Task: estimate the HSE06 result for BP (Fmm2).
Answer: calculated energy band gap 0.58 eV
In experiments on BP (zincblende, F-43m), the band gap is 2.1 eV (300 K).

Task: estimate the PBEsol result for Cd2 S2 Te1 Zn1 (P3m1).
Answer: shear modulus (VRH average) 17.79 GPa, VRH-averaged elastic modulus E 48.12 GPa, elastic modulus C11 77.95 GPa, elastic modulus C12 39.24 GPa, elastic modulus C13 38.91 GPa and elastic modulus C33 100.5 GPa

Q: What does r²SCAN give for Ba1 Ge2 Mg4 Si1 (P4/mmm)?
A: The electronic DOS in a window of about ±0.2 eV centered on the Fermi energy is 0.122 states/eV per atom.

Q: What does r²SCAN give for TiN (P-6m2) (remark: without LO-TO splitting)?
A: The highest Γ-point phonon frequency is 485 1/cm.

Q: What does DD-RSH-CAM give for CsLi2P (Pmmn)?
A: The calculated Eg^dir is 2.044 eV.

Task: estimate the HSE06 result for tin titanium sulfide (Sn2TiS6) (C2/m) (on the lattice of Sn2TiSe6).
Answer: calculated energy band gap 0.65 eV

Task: estimate the r²SCAN result for PtPd2Au (P4/mmm).
Answer: ρλ perpendicular to the c-axis 6.472 10⁻¹⁶ Ω m² and c-axis resistivity–mean free path product 6.560 10⁻¹⁶ Ω m²

Q: What does optB88-vdW give for Hf2 S5 Se1 Zr1 (Cm)?
A: The enthalpy of formation is -1.80 eV/atom.